crystal & space group & system & method & remark & result \\
\hline
clean Pt(111) & - & surface Pt atom (bonded to H and 9 Pt; 0.1 Å above the adsorbate-free surface's top heavy atom; one of 3 alike) beside the adsorbed product of the step NH3 → NH2* + H* (NH3 dissociates at a bond to H), coverage 0.94 per nm² & r2SCAN ΔSCF on r2SCAN+rVV10 geometries & the program warned about the relaxation's electronic state; the product may have lower forms & Pt 4f7/2 core-level binding energy relative to E$_F$ (calibrated against one experimental peak) 70.87 eV; ΔE$_B$(Pt 4f7/2) relative to the substrate line -0.19 eV; initial-state contribution to the Pt 4f7/2 core-level shift relative to the substrate peak -0.40 eV; Pt 4f7/2 core-level shift from the substrate line (final-state part only) 0.21 eV \\
reaction Ni(CH2CHCH2)(Cp)* → Ni(CH2CHCH2)* + (Cp)* on Ni-terminated δ-Ni2Si(100) (axes b < a < c) precovered with 22.9 Ni per nm² & - & 1.05 nm² cell & harmonic transition-state theory on r2SCAN+rVV10//rev-vdW-DF2 & the same calculation in rev-vdW-DF2 missed its lab check on clean surfaces' barriers; may include the slab's own magnetism; the program warned about an electronic state; may be too fast, as any rise to the separated fragments isn't counted & log10 of the reactive uptake coefficient per gas-surface collision at T = 300 °C 0.0 \\
AlAs & F$\bar{4}$3m, cubic & in compression along [110], other stresses relaxed & r2SCAN meta-GGA & past the first instability in r2SCAN & lowest normal-mode frequency of a small supercell at 14% compression strain (center-of-mass translations omitted, negative for an unstable mode) 1.10 THz; lowest normal-mode frequency of a small supercell at 16% compression strain (center-of-mass translations omitted, negative for an unstable mode) -1.19 THz; lowest normal-mode frequency of a small supercell at 18% compression strain (center-of-mass translations omitted, negative for an unstable mode) -1.50 THz \\
oxidation by aqueous H$_2$O$_2$ plus NH$_3$ of the Si-Si back bond of SiH-Si at a corner of an H-capped Si10 cluster ((111) model) & - & 3 further explicit waters, etchant at 1 mol/L, its parts already together, multistep oxidation & PBE0-D3(BJ)/SMD//B3LYP-D4 & this method missed its lab check; the change with temperature is unreliable & common logarithm of the transition-state theory (TST) rate per bond per second with 1 molar pre-associated etchant at 80 °C 1.3 \\
amorphous 1:4:1 indium-gallium-zinc oxide & - & O atom (bonded to 3 Ga; 3.46 Å from the defect) at an O vacancy holding one H (charge +1; as H on metal; the missing O was bonded to 2 Ga and 1 Zn; nearest metals Ga at 1.7 Å, Ga at 2.2 Å, Zn at 2.7 Å, Ga at 2.9 Å and Ga at 3.5 Å) & HSE06 on r2SCAN geometries & such values missed their lab check; a learned potential made the glass & C_Q(¹⁷O) 6.28 MHz \\
bare rutile-phase SnO$_2$ (110) substrate & - & C atom (in CHO2; bonded to H and 2 O) of reacted HCOOH (split into CHO2 (on Sn) and H (on O)), coverage 0.78 per nm² & PBEsol ΔSCF on r2SCAN+rVV10 geometries & its lab check passed, but had no case like this; other products may be lower; less sure, as electrons probably drifted into a level that the hole pulls down & E$_B$(C 1s) (adsorbate-free surface E$_{vac}$ = 0, calibrated to one experimental line) 294.92 eV \\
α-quartz SiO$_2$ & - & Zr$_{Si}$–Zr$_{Si}$, net spin 1 μB at charge +1 and 0 μB at charge 0 & HSE06 hybrid DFT & it has rearranged away from the named sites; the pair isn't bound at some charges; such energies were too low in their lab check & vertical photoluminescence energy for electron capture at charge +1 4.95 eV; vertical valence-band-to-defect transition energy, initial charge +1 2.87 eV \\
corundum (Al$_2$O$_3$) & - & Cr$_{Al}$ defect, charge -2, spin 5/2, about C3 symmetry, nucleus: O with 4 Al at 1.86 to 1.98 Å, 2.99 Å from the atom with the most spin, mean of 3 alike & HSE06 hybrid DFT & - & principal component of A(¹⁷O) with the smallest absolute value -3.77 MHz; ¹⁷O A-tensor eigenvalue of intermediate magnitude -3.85 MHz; largest-magnitude principal value of the ¹⁷O hyperfine tensor -6.02 MHz; core spin-polarisation contribution to A$_{iso}$(¹⁷O) 0.28 MHz \\
dissociation of [Co(C$_2$H$_6$O$_7$P$_2$)(H$_2$O)$_4$]⁺ into [Co(C$_2$H$_5$O$_7$P$_2$)(H$_2$O)$_3$], H$_2$O and H⁺ in water & - & ligand, in any protonation state: 1-hydroxyethane-1,1-diphosphonate & r2SCAN-D4/SMD//B3LYP-D4 with no outer waters and a literature proton hydration energy & the same calculation in ωB97M-V/SMD missed its lab check; the method's mean absolute error on like measurements is 4.0 log units; a ligand is largely a radical, so the oxidation state is only formal & acid ionization constant (pK_a) at 25 °C 0.8 \\
InF$_3$ (01$\bar{1}$2) & - & reaction In* + 3 F* + Hdmae(g) → In vacancy + InF2(dmae)(g) + HF(g) (dmae = 2-dimethylaminoethoxide) at a top In atom (originally bonded to 6 F), 1.17 nm² cell & r2SCAN+rVV10 & this method missed its lab check on which materials etch & net reaction energy per atom removed 4.17 eV \\
bimolecular gas-phase exchange TaBr$_5$ + SiH$_2$I$_2$ → TaBr$_4$I + SiH$_2$BrI & - & - & PW6B95-D3(BJ)//ωB97X-D3(BJ) & not checked against measurements & enthalpy of reaction at 298 K 0.2 kJ mol⁻¹ \\
β-Si3N4(0001) with 6.0 NH2 and 6.0 NH per nm² & - & band of the scissor of NH2 bonded to Si (one mode per cell) at the reacting site before the step N-H* + B2H6 → N-B2H5* + H2, 1.5 nm² cell & rev-vdW-DF2 & not checked against measurements & out-of-plane IR intensity per cell 28 km/mol \\